Within PBEsol ΔSCF on r2SCAN+rVV10 geometries, a surface W atom (bonded to H and 10 W, and to Se of the adsorbate; 0.1 Å above the adsorbate-free surface's top heavy atom) beside reacted H2Se (split into Se (on W) and 2 × H (on W)) on clean W(110) surface (coverage 0.88 per nm²) (remark: its lab check passed, but had no case like this; other products may be lower) is found to have a W 4f7/2 core-level binding energy (CLBE, Fermi-level reference, aligned to one measured peak) of 31.39 eV and a W 4f7/2 core-level shift with respect to the substrate line of 0.00 eV. the gas-phase silylation Pt(CH3)3Cp + SiH4 → Pt(SiH3)(CH3)2Cp + CH4 was studied in r2SCAN-D4//ωB97X-D3(BJ) (remark: not checked against measurements), where its ΔH_rxn at 298 K equals -122.6 kJ mol⁻¹. B on Ge's site with added H near the interface of GeO2 on Ge(001) (3.6 Å into the Ge from interface 1) was studied in DFT-HSE06 (remark: one site in one model), where its total spin magnetisation in charge state 0 equals 0.00 μB. a single gas-phase pair of neutral Os and Tl atoms (lowest electronic state found) was studied in scalar-relativistic r2SCAN, where its HOMO energy at 1 Å equals -5.83 eV, its HOMO energy at 1.1 Å equals -5.46 eV, its HOMO energy at 1.2 Å equals -5.50 eV, its HOMO energy at 1.3 Å equals -5.06 eV, its HOMO energy at 1.4 Å equals -4.95 eV and its HOMO energy at 1.5 Å equals -4.73 eV. Ag in solid solution in TiSi₂ (Cmcm) (rich limits set by the pure elements or spontaneous vacancies, ignoring other compounds) was studied in PBEsol on r2SCAN geometries (remark: the same calculation in r2SCAN missed its lab check; this route is in doubt), where its activation energy for Ti-vacancy-mediated diffusion at equilibrium under Ti-rich conditions, referenced to the most stable site equals 11.58 eV and its Si-rich equilibrium activation enthalpy of diffusion via V_Ti, with its most stable site as the zero of energy equals 6.54 eV. Within DFT-r2SCAN, an O atom (bonded to 4 Zn; 3.11 Å from the defect) at interstitial H (charge -1; as a hydroxyl; nearest metals Zn at 2.5 Å, Zn at 2.6 Å, Zn at 2.7 Å, Zn at 2.7 Å and In at 2.9 Å) in amorphous In-Zn oxide (In:Zn = 1:3) (remark: not checked against measurements; a learned potential made the glass; it may ionize in a larger cell; metals trap two of the electrons, and in HSE06 such forms are almost never as stable as charge +1; includes a lasting rearrangement of the glass; without the cell's charged background, about 0.2 eV higher per unit of positive charge; with the core hole its sign may differ) is found to have an O 1s XPS binding energy shift (initial-state approximation) referenced to the mean of all O sites in the defect-free film of -0.04 eV and an initial-state oxygen 1s core-electron binding energy minus that of the same atom without the defect of -0.28 eV. Within DFT-PBEsol, the Al impurity on the (111) surface of Co (Fm3̄m) (unreconstructed, with the B step (close-packed, with a triangular microfacet), on the vicinal (332) surface with terraces 11.3 Å wide, one Al per 7.3 Å of step, with Al in place of a top-layer Co atom at the step's foot) is found to have a height h above the ideal (unrelaxed) step edge of -1.94 Å, a signed horizontal distance from the ideal, unrelaxed step edge (downhill positive) of 0.78 Å and a shortest aluminum-cobalt distance of 2.45 Å. Within RPBE on r2SCAN geometries, vacancy-mediated migration of silicon in RhAl (Pm3̄m) (on Al's site, paired with a vacancy of Al, rich limits set by the pure elements or spontaneous vacancies, ignoring other compounds) (remark: the same calculation in r2SCAN missed its lab check; diffusion in real samples may be far faster) is found to have an E_a for diffusion, equilibrium c_v, Rh-rich of 1.76 eV and an E_a for diffusion, equilibrium c_v, Al-rich of 3.34 eV. The band of the N-H stretch of hydrogen-bonded NH2 bonded to Hf and Si (the lower in wavenumber of 2 such; one mode per cell) at the reacting site after the step N-HfCl(NH2)2* + NH3 → N-Hf(NH2)3* + HCl (earlier: HfCl4 binds at N-H and loses Cl as HCl, then NH3 replaces the grafted group's Cl with NH2, releasing HCl (twice)) on β-Si₃N₄(0001) with 6.0 NH₂/nm² and 6.0 NH/nm² (1.5 nm² cell) was studied in r2SCAN+rVV10 (remark: the product may have lower forms), where its average length of the stretching bonds equals 1.030 Å, its Cartesian interatomic force constant along the bond equals 34.5 eV/Å² and its length of the H···N hydrogen bond equals 2.08 Å. A Nb_Ti center in TiB₂ (P6/mmm) (rich limits set by the pure elements or spontaneous vacancies, ignoring other compounds) was studied in DFT-r2SCAN (remark: not checked against measurements; may not be converged with the cell's size), where its solution energy of Nb under Ti-rich conditions, relative to bulk Nb equals 0.84 eV and its solution energy of Nb under B-rich conditions, relative to bulk Nb equals -2.52 eV. The O atom (of those within 4 Å) whose 1s level changes most at an O vacancy (charge +2) in amorphous phase of In-Ga-Zn-O with 5:1:6 cation stoichiometry was studied in r2SCAN with half a core hole (remark: such values missed their lab check; a learned potential made the glass; some sites aren't minima in HSE06; some sites include a lasting rearrangement of the glass), where its O K-edge absorption centroid shift relative to the same atom without the defect, averaged over 28 sites equals -0.17 eV, its O K-edge XAS center-of-mass shift relative to the same atom with no defect (bottom of the range over 28 sites) equals -0.69 eV, its maximum signed shift among 28 sites of the O K-edge NEXAFS centroid from that of the same atom in the defect-free cell equals 0.28 eV, its 1σ dispersion of the change in X-ray absorption centroid position at the oxygen K edge over 28 sites equals 0.26 eV, its shift of the intensity-weighted mean energy of the oxygen K-edge absorption from the same atom's defect-free value, averaged across the 3 sites where the absorber is bound to 2 In and 1 Zn equals -0.27 eV and its O K-edge XAS centroid shift versus the same atom in the defect-free cell, averaged over 3 sites with 4 In neighbours equals -0.15 eV. Within LC-ωPBE-D3(BJ)/SMD//B3LYP-D4, the Ge(OH)₃-OSiH₃ + OH⁻ reaction (aqueous, Ge-O cleavage, SiGe oxide cluster model) (6 further explicit waters, etchant at 1 mol/L, an alternative to the lowest path found, associative path) (remark: this method missed its lab check) is found to have a maximum Gibbs energy rise from the reactants or any minimum to a later transition state at 25 °C of 36.2 kJ mol⁻¹. Within optB86b-vdW on r2SCAN geometries, vacancy-mediated migration of ruthenium in NiSi₂ (Fm3̄m) (on Ni's site, paired with a vacancy of Ni, rich limits set by the pure elements or spontaneous vacancies, ignoring other compounds) (remark: the same calculation in r2SCAN missed its lab check; an upper bound; diffusion in real samples may be far faster) is found to have an E_a for diffusion, equilibrium c_v, Ni-rich of 5.86 eV and an E_a for diffusion, equilibrium c_v, Si-rich of 4.88 eV. RuH(PF₃) adsorbed on the Al/Ru-terminated RuAl(110) surface was studied in optB88-vdW//rev-vdW-DF2 (remark: the same calculation in rev-vdW-DF2 missed its lab check; a ligand is bound by another atom than usual), where its formation energy (reference phases: Ru(s), HF(g), PH₃(g), H₂(g)) equals -2.44 eV. The recoil ejection of HfF2 from the surface of monoclinic HfO₂(1̄11), initially bare, with O replaced by 2 F at 10.7 per nm² (kick along the outward normal to the group HfF2 as a whole, which has 4 Hf-F bonds to the surface and whose Hf lies 1.63 Å below the highest atom, 1.31 nm² cell at 0 K) was studied in DFT-r2SCAN, where its mean Hf–F anchoring bond length, pre-kick equals 2.11 Å, its group-internal mean Hf–F bond length, pre-kick equals 1.88 Å, its net Bader charge on the group before the kick equals 1.47 e, its q(Hf) of the kicked atom (Bader partitioning, before recoil) equals 2.78 e and its mean partial charge from Bader analysis on the fluorine attached to it before momentum transfer equals -0.74 e. Te-doped AlAs (F-43m, 6.8×10²⁰ cm⁻³, 3.12% of As sites substituted) (periodic array of neutral dopants, at the undoped r2SCAN lattice) was studied in DFT-r2SCAN (remark: not checked against measurements), where its change in the Fermi level's height above the CBM on including SOC (rigid bands of the undoped host filled with as many electrons) equals 0.000 eV.